DFT results

Q: What does r²SCAN+rVV10 give for polar orthorhombic (Pca21) ZrO₂ with Ge on 6.25% of the cation sites ((001) film at +2% biaxial strain, one quasi-random Zr30Ge2O64 cell, uniform polarization reversal through the tetragonal structure) (remark: not checked against measurements)?
A: The ΔE between final and initial polarization states, E_final − E_initial, with dopants kept on their original sites is 8.6 meV per formula unit and the spontaneous polarization Ps (half the switched charge along c) is 34.8 μC/cm2.

Task: estimate the r2SCAN result for polar orthorhombic (Pca21) HfO2 with Co on 3.12% of the cation sites and compensating vacancies on 1.56% of the O sites (stress-free, one quasi-random Hf31CoO63 cell, uniform polarization reversal with the polar and spacer layers swapping roles) (remark: not checked against measurements).
Answer: ΔE between final and initial polarization states, E_final − E_initial, with dopants kept on their original sites 18.8 meV per formula unit and spontaneous polarization Ps (half the switched charge along c) 49.1 μC/cm2

Task: estimate the r²SCAN+rVV10 result for polar orthorhombic (Pca21) ZrO₂ with Ti on 9.38% of the cation sites (stress-free, one quasi-random Zr29Ti3O64 cell, uniform polarization reversal with the polar and spacer layers swapping roles) (remark: not checked against measurements).
Answer: ΔE between final and initial polarization states, E_final − E_initial, with dopants kept on their original sites 0.2 meV per formula unit and spontaneous polarization Ps (half the switched charge along c) 48.4 μC/cm2

Task: estimate the r²SCAN+rVV10 result for polar orthorhombic (Pca21) HfO₂ with Zr on 25% of the cation sites (stress-free, one quasi-random Hf24Zr8O64 cell, uniform polarization reversal with the polar and spacer layers swapping roles) (remark: not checked against measurements).
Answer: ΔE between final and initial polarization states, E_final − E_initial, with dopants kept on their original sites 0.1 meV per formula unit and spontaneous polarization Ps (half the switched charge along c) 53.8 μC/cm2

Task: estimate the LDA result for polar orthorhombic (Pca2_1) HfO₂, La on 6.25% of cation sites, Ce on 3.12% of cation sites, compensating O vacancies on 1.56% of O sites (stress-free, one quasi-random Hf29La2CeO63 cell, uniform polarization reversal with the polar and spacer layers swapping roles) (remark: not checked against measurements).
Answer: ΔE between final and initial polarization states, E_final − E_initial, with dopants kept on their original sites 20.4 meV per formula unit and spontaneous polarization Ps (half the switched charge along c) 47.7 μC/cm2

Task: estimate the r2SCAN result for La,Nb-codoped polar orthorhombic ZrO₂ (Pca2₁) with 3.12% La and 3.12% Nb on the cation sites (stress-free, one quasi-random Zr30LaNbO64 cell, uniform polarization reversal with the polar and spacer layers swapping roles) (remark: not checked against measurements).
Answer: ΔE between final and initial polarization states, E_final − E_initial, with dopants kept on their original sites 0.6 meV per formula unit and spontaneous polarization Ps (half the switched charge along c) 50.3 μC/cm2

Task: estimate the r²SCAN+rVV10 result for polar orthorhombic (Pca21) ZrO2 with Sc on 6.25% of the cation sites and compensating vacancies on 1.56% of the O sites ((111) film at -1% biaxial strain, one quasi-random Zr30Sc2O63 cell, uniform polarization reversal through the tetragonal structure) (remark: not checked against measurements).
Answer: ΔE between final and initial polarization states, E_final − E_initial, with dopants kept on their original sites 2.8 meV per formula unit, spontaneous polarization Ps (half the switched charge along c) 51.4 μC/cm2 and Ps along the film normal 30.2 μC/cm2

Task: estimate the PBEsol result for Zr-doped Pca21 HfO₂, 50% of cation sites, with (100)-layered dopants occupying adjacent cation planes in sequence (stress-free, Hf16Zr16O64 cell, uniform polarization reversal with the polar and spacer layers swapping roles) (remark: not checked against measurements).
Answer: ΔE between final and initial polarization states, E_final − E_initial, with dopants kept on their original sites 0.0 meV per formula unit and spontaneous polarization Ps (half the switched charge along c) 54.6 μC/cm2

Task: estimate the r²SCAN+rVV10 result for polar orthorhombic (Pca21) Hf₀.₅Zr₀.₅O₂ with Ge on 6.25% of the cation sites ((001) film at +1% biaxial strain, one quasi-random Hf15Zr15Ge2O64 cell, uniform polarization reversal with the polar and spacer layers swapping roles) (remark: not checked against measurements).
Answer: ΔE between final and initial polarization states, E_final − E_initial, with dopants kept on their original sites -0.2 meV per formula unit and spontaneous polarization Ps (half the switched charge along c) 39.9 μC/cm2

Task: estimate the r2SCAN result for polar orthorhombic (Pca21) Hf₀.₅Zr₀.₅O₂ with La on 6.25% of the cation sites and compensating vacancies on 1.56% of the O sites ((111) film at -2% biaxial strain, one quasi-random Hf15Zr15La2O63 cell, uniform polarization reversal with the polar and spacer layers swapping roles) (remark: not checked against measurements).
Answer: ΔE between final and initial polarization states, E_final − E_initial, with dopants kept on their original sites 33.4 meV per formula unit and spontaneous polarization Ps (half the switched charge along c) 48.6 μC/cm2

Task: estimate the r²SCAN+rVV10 result for Gd,Ta-codoped polar orthorhombic Hf₀.₅Zr₀.₅O₂ (Pca2₁) with 12.5% Gd and 12.5% Ta on the cation sites (stress-free, one quasi-random Hf12Zr12Gd4Ta4O64 cell, uniform polarization reversal with the polar and spacer layers swapping roles) (remark: not checked against measurements).
Answer: ΔE between final and initial polarization states, E_final − E_initial, with dopants kept on their original sites -10.8 meV per formula unit and spontaneous polarization Ps (half the switched charge along c) 52.4 μC/cm2

Q: What does PBEsol give for polar orthorhombic (Pca2_1) HfO₂, Al on 6.25% of cation sites, Ce on 3.12% of cation sites, compensating O vacancies on 1.56% of O sites (stress-free, one quasi-random Hf29Al2CeO63 cell, uniform polarization reversal with the polar and spacer layers swapping roles) (remark: not checked against measurements)?
A: The ΔE between final and initial polarization states, E_final − E_initial, with dopants kept on their original sites is 16.7 meV per formula unit and the spontaneous polarization Ps (half the switched charge along c) is 46.8 μC/cm2.

Task: estimate the LDA result for polar orthorhombic (Pca21) Hf0.5Zr0.5O2 with Ti on 6.25% of the cation sites ((111) film at +1% biaxial strain, one quasi-random Hf15Zr15Ti2O64 cell, uniform polarization reversal with the polar and spacer layers swapping roles) (remark: not checked against measurements).
Answer: ΔE between final and initial polarization states, E_final − E_initial, with dopants kept on their original sites 0.0 meV per formula unit and spontaneous polarization Ps (half the switched charge along c) 54.3 μC/cm2

Q: What does PBEsol give for Pca2_1 HfO₂:Si with 3.12% Si on the cation sublattice and 1.56% uncompensated O vacancies on the O sublattice (stress-free, one quasi-random Hf31SiO63 cell, uniform polarization reversal with the polar and spacer layers swapping roles) (remark: not checked against measurements)?
A: The ΔE between final and initial polarization states, E_final − E_initial, with dopants kept on their original sites is 25.4 meV per formula unit and the spontaneous polarization Ps (half the switched charge along c) is 50.2 μC/cm2.

Q: What does LDA give for polar orthorhombic (Pca21) HfO₂ with Pb on 3.12% of the cation sites and compensating vacancies on 1.56% of the O sites (stress-free, one quasi-random Hf31PbO63 cell, uniform polarization reversal with the polar and spacer layers swapping roles) (remark: not checked against measurements)?
A: The ΔE between final and initial polarization states, E_final − E_initial, with dopants kept on their original sites is 27.2 meV per formula unit and the spontaneous polarization Ps (half the switched charge along c) is 53.7 μC/cm2.

Q: What does LDA give for polar orthorhombic (Pca21) Hf₀.₅Zr₀.₅O₂ with Ca on 3.12% of the cation sites and compensating vacancies on 1.56% of the O sites ((001) film at +3% biaxial strain, one quasi-random Zr16Hf15CaO63 cell, uniform polarization reversal through the tetragonal structure) (remark: not checked against measurements; the tetragonal structure is no minimum here, so the path may pass by others)?
A: The ΔE between final and initial polarization states, E_final − E_initial, with dopants kept on their original sites is 10.7 meV per formula unit and the spontaneous polarization Ps (half the switched charge along c) is 42.6 μC/cm2.

Task: estimate the LDA result for Sc,Nb-codoped polar orthorhombic ZrO₂ (Pca2₁) with 12.5% Sc and 12.5% Nb on the cation sites (stress-free, one quasi-random Zr24Sc4Nb4O64 cell, uniform polarization reversal through the tetragonal structure) (remark: not checked against measurements).
Answer: ΔE between final and initial polarization states, E_final − E_initial, with dopants kept on their original sites -0.7 meV per formula unit and spontaneous polarization Ps (half the switched charge along c) 57.9 μC/cm2

Task: estimate the LDA result for Lu,Ta-codoped polar orthorhombic Hf₀.₅Zr₀.₅O₂ (Pca2₁) with 12.5% Lu and 12.5% Ta on the cation sites (stress-free, one quasi-random Hf12Zr12Lu4Ta4O64 cell, uniform polarization reversal with the polar and spacer layers swapping roles) (remark: not checked against measurements).
Answer: ΔE between final and initial polarization states, E_final − E_initial, with dopants kept on their original sites -5.3 meV per formula unit and spontaneous polarization Ps (half the switched charge along c) 56.6 μC/cm2

Q: What does r²SCAN+rVV10 give for polar orthorhombic (Pca21) Hf₀.₅Zr₀.₅O₂ with Ce on 6.25% of the cation sites ((111) film at -1% biaxial strain, one quasi-random Hf15Zr15Ce2O64 cell, uniform polarization reversal with the polar and spacer layers swapping roles) (remark: not checked against measurements)?
A: The ΔE between final and initial polarization states, E_final − E_initial, with dopants kept on their original sites is -0.7 meV per formula unit, the spontaneous polarization Ps (half the switched charge along c) is 52.9 μC/cm2 and the Ps along the film normal is 31.2 μC/cm2.

Task: estimate the PBEsol result for polar orthorhombic (Pca21) Hf₀.₅Zr₀.₅O₂ with Sc on 6.25% of the cation sites and compensating vacancies on 1.56% of the O sites ((111) film at +3% biaxial strain, one quasi-random Hf15Zr15Sc2O63 cell, uniform polarization reversal through the tetragonal structure) (remark: not checked against measurements).
Answer: ΔE between final and initial polarization states, E_final − E_initial, with dopants kept on their original sites 7.1 meV per formula unit and spontaneous polarization Ps (half the switched charge along c) 40.6 μC/cm2

Q: What does r2SCAN give for polar orthorhombic (Pca21) HfO2 with Al on 3.12% of the cation sites, Gd on 3.12% of the cation sites and compensating vacancies on 1.56% of the O sites (stress-free, one quasi-random Hf30AlGdO63 cell, uniform polarization reversal with the polar and spacer layers swapping roles) (remark: not checked against measurements)?
A: The ΔE between final and initial polarization states, E_final − E_initial, with dopants kept on their original sites is 20.8 meV per formula unit and the spontaneous polarization Ps (half the switched charge along c) is 45.1 μC/cm2.

Task: estimate the r2SCAN result for Al,Ta-codoped polar orthorhombic ZrO₂ (Pca2₁) with 3.12% Al and 3.12% Ta on the cation sites (stress-free, one quasi-random Zr30AlTaO64 cell, uniform polarization reversal with the polar and spacer layers swapping roles) (remark: not checked against measurements).
Answer: ΔE between final and initial polarization states, E_final − E_initial, with dopants kept on their original sites -2.2 meV per formula unit and spontaneous polarization Ps (half the switched charge along c) 48.1 μC/cm2

Task: estimate the r²SCAN+rVV10 result for polar orthorhombic (Pca21) ZrO2 with Si on 6.25% of the cation sites ((001) film at -2% biaxial strain, one quasi-random Zr30Si2O64 cell, uniform polarization reversal with the polar and spacer layers swapping roles) (remark: not checked against measurements).
Answer: ΔE between final and initial polarization states, E_final − E_initial, with dopants kept on their original sites -4.8 meV per formula unit and spontaneous polarization Ps (half the switched charge along c) 40.4 μC/cm2

Q: What does LDA give for polar orthorhombic (Pca21) HfO2 with Gd on 3.12% of the cation sites and Ta on 3.12% of the cation sites (stress-free, one quasi-random Hf30GdTaO64 cell, uniform polarization reversal with the polar and spacer layers swapping roles) (remark: not checked against measurements)?
A: The ΔE between final and initial polarization states, E_final − E_initial, with dopants kept on their original sites is 0.1 meV per formula unit and the spontaneous polarization Ps (half the switched charge along c) is 56.5 μC/cm2.

Task: estimate the r2SCAN result for polar orthorhombic (Pca21) Hf0.5Zr0.5O2 with Sr on 3.12% of the cation sites and compensating vacancies on 1.56% of the O sites (stress-free, one quasi-random Zr16Hf15SrO63 cell, uniform polarization reversal through the tetragonal structure) (remark: not checked against measurements).
Answer: ΔE between final and initial polarization states, E_final − E_initial, with dopants kept on their original sites 27.8 meV per formula unit and spontaneous polarization Ps (half the switched charge along c) 46.8 μC/cm2

Q: What does r²SCAN+rVV10 give for ZrO₂ (polar orthorhombic, No. 29) doped with Al on 3.12% of cation sites and F on 1.56% of anion sites (stress-free, one quasi-random Zr31AlO63F cell, uniform polarization reversal with the polar and spacer layers swapping roles) (remark: not checked against measurements)?
A: The ΔE between final and initial polarization states, E_final − E_initial, with dopants kept on their original sites is 15.0 meV per formula unit and the spontaneous polarization Ps (half the switched charge along c) is 49.1 μC/cm2.

Task: estimate the PBEsol result for polar orthorhombic (Pca21) ZrO2 with Ti on 12.5% of the cation sites (stress-free, one quasi-random Zr28Ti4O64 cell, uniform polarization reversal with the polar and spacer layers swapping roles) (remark: not checked against measurements).
Answer: ΔE between final and initial polarization states, E_final − E_initial, with dopants kept on their original sites -0.4 meV per formula unit and spontaneous polarization Ps (half the switched charge along c) 52.3 μC/cm2

Q: What does r2SCAN give for polar orthorhombic (Pca21) Hf₀.₂₅Zr₀.₇₅O₂ with Ge on 6.25% of the cation sites (stress-free, one quasi-random Zr23Hf7Ge2O64 cell, uniform polarization reversal with the polar and spacer layers swapping roles) (remark: not checked against measurements)?
A: The ΔE between final and initial polarization states, E_final − E_initial, with dopants kept on their original sites is 0.5 meV per formula unit and the spontaneous polarization Ps (half the switched charge along c) is 40.7 μC/cm2.

Q: What does r²SCAN+rVV10 give for HfO₂ (polar orthorhombic, No. 29) doped with Sc on 3.12% of cation sites and F on 1.56% of anion sites (stress-free, one quasi-random Hf31ScO63F cell, uniform polarization reversal with the polar and spacer layers swapping roles) (remark: not checked against measurements)?
A: The ΔE between final and initial polarization states, E_final − E_initial, with dopants kept on their original sites is 16.3 meV per formula unit and the spontaneous polarization Ps (half the switched charge along c) is 52.8 μC/cm2.

Q: What does r2SCAN give for polar orthorhombic (Pca21) Hf0.75Zr0.25O2 with uncompensated vacancies on 4.69% of the O sites (stress-free, one quasi-random Hf24Zr8O61 cell, uniform polarization reversal with the polar and spacer layers swapping roles) (remark: not checked against measurements; an electronic state is unsure)?
A: The ΔE between final and initial polarization states, E_final − E_initial, with dopants kept on their original sites is 10.4 meV per formula unit and the spontaneous polarization Ps (half the switched charge along c) is 52.7 μC/cm2.

Task: estimate the r²SCAN+rVV10 result for polar orthorhombic (Pca21) ZrO₂ with Sr on 3.12% of the cation sites and compensating vacancies on 1.56% of the O sites ((001) film at +3% biaxial strain, one quasi-random Zr31SrO63 cell, uniform polarization reversal through the tetragonal structure) (remark: not checked against measurements; the tetragonal structure is no minimum here, so the path may pass by others).
Answer: ΔE between final and initial polarization states, E_final − E_initial, with dopants kept on their original sites 15.8 meV per formula unit and spontaneous polarization Ps (half the switched charge along c) 35.2 μC/cm2

Q: What does LDA give for polar orthorhombic (Pca21) HfO2 with Ca on 6.25% of the cation sites and compensating vacancies on 3.12% of the O sites (stress-free, one quasi-random Hf30Ca2O62 cell, uniform polarization reversal with the polar and spacer layers swapping roles) (remark: not checked against measurements)?
A: The ΔE between final and initial polarization states, E_final − E_initial, with dopants kept on their original sites is 48.1 meV per formula unit and the spontaneous polarization Ps (half the switched charge along c) is 49.3 μC/cm2.